a-SiO2 with a surface OH coverage of 4.1 per nm², HfI4 adsorbed on a full inhibitor layer of butylphosphonic acid (bound by BuPO3H2 + OH* → PC4H10O3* + H2O; 3.4 per nm²), less one molecule per cell,, 1.45 nm² of surface per supercell / HSE06-D3(BJ)//r2SCAN+rVV10 (remark: not checked against measurements; one patch of a glass that a learned potential made; the slab has a lower form) / molecular adsorption energy (negative if bound) -2.50 eV